Simulation summary

## Pb7S5Se2 in #166
LDA results
remark: doubtful: the gap is so narrow that the bands may be inverted
hole mass (harmonic mean over directions): 0.110 m_e

## Mg2HfZrN4 in P2/m
MS-PBEl results
hole mass (harmonic mean over directions): 0.465 m_e

## AgMgBr3 in #148
mTASK results
hole mass (harmonic mean over directions): 1.747 m_e

## ordered KSe0.25S0.75 in #156
PBEsol results
hole mass (harmonic mean over directions): 0.985 m_e
shear modulus (Hill average): 10.25 GPa
Young's modulus (Hill average): 25.71 GPa
highest zone-centre vibration of the computed cell: 451.5 cm⁻¹
energy of mixing from KS and KSe in the P63/mmc structure: 5.248 meV/atom
Poisson's ratio (Hill average): 0.254

## TlMgInCl6 in P312
TASK results
hole mass (harmonic mean over directions): 0.942 m_e

## Ba4OSe3 in #166
PBEsol results
hole mass (harmonic mean over directions): 0.522 m_e
shear modulus (Hill average): 16.17 GPa
Young's modulus (Hill average): 43.28 GPa
elastic constant C11: 58.10 GPa
elastic constant C12: 42.87 GPa

## KLaO2 in P63/mmc
PBEsol results
remark: doubtful
hole mass (harmonic mean over directions): 1.721 m_e

## AuCa2P in #160
MS2 results
remark: doubtful
hole mass (harmonic mean over directions): 0.648 m_e

## ordered Ca2PI0.5Br0.5 in #10
MN15-L results
hole mass (harmonic mean over directions): 0.912 m_e

## LiZnSeCl in R3m
r2SCAN results
remark: doubtful
hole mass (harmonic mean over directions): 0.368 m_e

## lead niobate in #12
r2SCAN results
remark: doubtful
hole mass (harmonic mean over directions): 0.746 m_e

## In2MgSe2Te2 in #5
PBEsol results
hole mass (harmonic mean over directions): 0.223 m_e
shear modulus (Hill average): 13.77 GPa
Young's modulus (Hill average): 35.31 GPa
Poisson's ratio (Hill average): 0.282
longitudinal speed of sound in a polycrystal: 2.996 km/s
transverse speed of sound in a polycrystal: 1.651 km/s

## V2HfO4 in #74
r2SCAN results
hole mass (harmonic mean over directions): 1.357 m_e
largest spin moment on one atom: 2.143 μB

## ordered Mg0.2Cd0.6Hg0.2O in #1
HSE06 results
hole mass (harmonic mean over directions): 0.652 m_e

## WZn2MgO6 in #146
AM05 results
hole mass (harmonic mean over directions): 1.873 m_e

## SnHgAg2S2Te2 in #42
HISS+SOC results
remark: doubtful
hole mass (harmonic mean over directions): 0.241 m_e